Calculated properties

| crystal | theory | phonon-limited resistivity at 300 K along the most conductive direction (r2SCAN) [μΩ-cm] | resistivity ratio of the least conductive to the most conductive direction at the r2SCAN level | ρph(77 K) from Ziman's formula with r2SCAN [μΩ-cm] | temperature coefficient of resistivity (TCR) due to electron-phonon scattering at 300 K, calculated with r2SCAN [% per K] | Drude mean free time of electrons at 300 K from the r2SCAN functional [fs] | unscreened plasma frequency ωp from the r²SCAN functional [eV] |
|---|---|---|---|---|---|---|---|
| NiAs-type PtSn | r2SCAN | 6.17 | 2.28 | 1.56 | 0.345 | 11.7 | 7.44 |